Computed values

bare Mo(110), reaction MoCl5 → MoCl4* + Cl* at a full inhibitor layer of trimethylamine (bound by NMe3 → C3H8N* + ½ H2; 3.3 per nm²), less one molecule per cell,, 1.54 nm² cell, gas at 10 Pa
functional: transition-state theory on r2SCAN+rVV10
remark: not checked against measurements; from a constrained structure, not a true saddle; other bonds change too; with estimated vibrations
Arrhenius parameter Ea for the rate constant from the adsorbed state at 400 °C: 0.51 eV
log10 of the prefactor of the reaction from the adsorbed state in s⁻¹ at 400 °C: 13.2
log10(k/s⁻¹) from the adsorbed state at 400 °C: 9.4
log10 kr (reverse reaction, kr in s⁻¹) at 400 °C: -0.7
log10 of the reactive sticking coefficient at 400 °C: 0.0

isolated system of two neutral rhenium atoms, lowest unrestricted SCF solution located
functional: scalar-relativistic ωB97M-V
remark: unlike r2SCAN's
Nα − Nβ at R = 0.45 Å: 0.00
Nα − Nβ at R = 2 Å: 0.00

the gas-phase dissociation Mo(PhEt)2 → Mo(PhEt) + PhEt, PhEt: ethylbenzene
functional: B2GP-PLYP-D3(BJ)//ωB97X-D3(BJ)
remark: not checked against measurements
0 K bond dissociation energy: 3.99 eV

germanium oxide (GeO2) (space group P4_2/mnm), shear displacement by [110] across the (001) plane, cut between adjacent atomic planes with a spacing of 1.44 Å
functional: PBEsol on r2SCAN geometries
remark: not checked against measurements; a relaxation didn't converge; the crystal came apart on this path, so it's no barrier to slip
unstable SFE with out-of-plane relaxation only: 5116 mJ/m²

CCHCHCC on Ir(211)
functional: rev-vdW-DF2
remark: this method missed its lab check
formation energy (reference species: CH4(g), H2(g)): 5.03 eV

the reaction cyclo[CH(SiI3)CHCHCHCH]* → cyclo[CH(SiI2)CHCHCHCH]* + I* on Ni/Si-terminated NiSi(111)
functional: harmonic transition-state theory on rev-vdW-DF2
remark: this method missed its lab check on barriers
decadic logarithm of the forward rate coefficient in s⁻¹ at 200 °C: 9.1
decadic logarithm of the forward rate coefficient in s⁻¹ at 300 °C: 9.7
decadic logarithm of the forward rate coefficient in s⁻¹ at 400 °C: 10.1
log10 of the reverse reaction rate per site in s⁻¹ at unit coverages and 300 °C: -3.7
log10 of the reactive sticking probability at 300 °C: 0.0

methylated a-SiO2 (SiOCH model) with 2.8 Si-CH3 and 1.4 OH per nm², reaction O-H* + TiI4 → O-TiI3* + HI, supercell area of 1.45 nm²
functional: r2SCAN+rVV10
remark: this method missed its lab check on barriers; one patch of a glass that a learned potential made; the slab may have a lower form
activation barrier relative to the adsorbed state: 0.50 eV
ΔETS (vs. separated reactants): -0.10 eV

the first transition state in the aqueous cleavage of the Ti-N bond of Ti(OH)3-NHTi(OH)3 (a cluster model of the oxidised surface of a nitride of Ti) by F⁻, 3 further explicit waters, etchant at 1 mol/L, a path on which the metal first binds the new group; at this point: Ti-F forms
functional: ωB97M-V/SMD//B3LYP-D4
Wiberg bond index of the Ti–N bond to the leaving group: 0.46
IAO partial charge of the central Ti: 1.38 e
charge of the departing N atom in the intrinsic atomic orbital basis: -0.95 e
Wiberg index for the partially formed Ti-F bond: 0.16